First-principles data

Q: What does r2SCAN give for sodium trithiophosphate (Na3POS3) in Cmc21?
A: The elastic stiffness C11 is 57.2 GPa, the elastic stiffness C12 is 14.7 GPa, the elastic stiffness C13 is 19.3 GPa, the elastic stiffness C22 is 55.4 GPa, the elastic stiffness C23 is 16.8 GPa and the elastic stiffness C33 is 56.1 GPa.